Simulation summary

At the Boltzmann equation in PET-MAD, on a structure that the potential relaxed and DFT didn't level, TaCu$_{3}$Te$_{3}$Se (R3m, No. 160) (temperature: 300) shows a MLIP-BTE fraction of phonon thermal conductivity arising from intermode tunneling at 300 K of 1.04 %, a proportion of heat-carrying phonon scattering due to 4-phonon interactions at 300 K (Peierls-Boltzmann equation, machine-learning force field) of 11.0 %, a phonon MFP at 50% of cumulative κ$_{L}$ at 300 K from the Boltzmann transport equation with an MLIP of 128.1 nm, a BTE-calculated a-axis lattice thermal conductivity κ$_{L}$ at T = 300 K using a machine learning potential (MLP) of 5.06 W/mK, a b-axis lattice thermal conductivity at 300 K (machine-learned interatomic potential, phonon BTE) of 5.06 W/mK and a lattice thermal conductivity along [001] at 300 K obtained by solving the BTE with MLIP force constants of 5.63 W/mK.
According to r2SCAN+rVV10, cadmium telluride (CdTe$_{4}$) (P3$_{1}$21, No. 152) has a calculated minimum direct band gap of 0.94 eV.
At the r²SCAN level, lithium iridium tin germanide (LiIr$_{2}$SnGe$_{2}$) (P6$_{3}$/mmc, No. 194) shows a bulk modulus B$_{0}$ of 154 GPa.
According to r²SCAN, ScAl$_{2}$V$_{8}$B$_{11}$O$_{33}$ (R32, No. 155) (temperature: 300) (remark: without scattering by spins) has a lattice contribution to the thermal conductivity at 300 K (directional average, single isotope per element, r2SCAN + BTE) of 17.32 W/mK.
According to r2SCAN+rVV10, bismuth orthoniobate (C2/c, No. 15) has a mean refractive index change per unit pressure of 5.12 10⁻³ per GPa, a max. stress optical coefficient (SOC) of 11.2 per TPa, a max. AOFM for longitudinal acoustic waves of 6.75 10⁻¹⁵ s³/kg and a max. Brillouin FOM (n⁷p²/ρv) of 426.9 10⁻⁹ m² s/kg.
At the r2SCAN+U level, MnTi2GeO6 (R3) shows a V/N of 11.7 Å3/atom.
According to r2SCAN+rVV10, yttrium bismuth telluride (YBiTe) (P3m1, No. 156) has a bulk modulus B$_{0}$ of 32 GPa.
At the Boltzmann equation in r2SCAN level, calcite-type gallium orthoborate (temperature: 300) shows a r2SCAN BTE lattice thermal conductivity at 300 K, averaged over x, y and z of 17.12 W/mK, a smallest principal value of the lattice thermal conductivity tensor at 300 K from the Boltzmann transport equation with r²SCAN of 16.93 W/mK, a ratio of maximum to minimum directional lattice thermal conductivity at 300 K from the Boltzmann transport equation with the r2SCAN functional of 1.03, an average relative linewidth ⟨Γ/ω⟩ at 300 K from the r2SCAN phonon Boltzmann equation of 1.09 % and a relative coherence contribution to the lattice thermal conductivity at 300 K (BTE, r2SCAN) of 2.10 %.
At the G₀W₀@r2SCAN level, platinum silicide (Pt$_{5}$Si$_{3}$) (Fmmm, No. 69) (start: r²SCAN) shows a G0W0 electron lifetime at 2 eV of 13.1 fs, a G₀W₀ IMFP for 2 eV electrons of 9.4 nm, a G0W0 hole lifetime at 2 eV of 13.1 fs, a G0W0 hole inelastic mean free path at 2 eV of 5.1 nm and a G₀W₀ IMFP for 5 eV electrons of 1.6 nm.
According to r²SCAN, ScAgGeSe$_{3}$ (R3m, No. 160) has a V/N of 23.9 Å3/atom.
At the r2SCAN+rVV10 level, the (111) surface of Ba2Sn (Pnma) shows a γ$_{surf}$ of 0.58 J m-2.
According to r²SCAN, potassium aluminum oxide (K$_{6}$AlO$_{3}$) (P$\bar{1}$, No. 2) (wavelength: 633, thickness: 10) has a CIELAB b* of 69, a chroma √(a*² + b*²) of 69, a fraction of incident solar radiation absorbed by a flat surface of 44 %, a visible light transmission (VLT) at 10 nm film thickness of 95 %, a hyperbolic window width ΔE of 0.00 eV and a reflectance contrast between polarisations at 633 nm of 32 points.
According to r2SCAN+U, lutetium molybdenum oxide (Lu$_{2}$MoO$_{6}$) (C2/c, No. 15) has a V/N of 12.2 Å3/atom.
According to Boltzmann equation in r2SCAN, monoclinic lanthanum orthovanadate has a relative coherence contribution to the lattice thermal conductivity at 300 K (BTE, r2SCAN) of 18.97 %, a ratio of maximum to minimum directional lattice thermal conductivity at 300 K from the Boltzmann transport equation with the r2SCAN functional of 1.33, a r2SCAN phonon thermal conductivity κ$_{ph}$ in the direction of poorest heat conduction at 300 K of 2.00 W/mK, an average relative linewidth ⟨Γ/ω⟩ at 300 K from the r2SCAN phonon Boltzmann equation of 2.97 % and a r2SCAN BTE lattice thermal conductivity at 300 K, averaged over x, y and z of 2.27 W/mK.
According to r²SCAN, LaGaN2 (P21/c) has a bulk modulus B$_{0}$ of 115 GPa.
At the r2SCAN+rVV10 level, rock-salt indium monoantimonide shows a magnetic moment per atom of 0.00 μB/atom.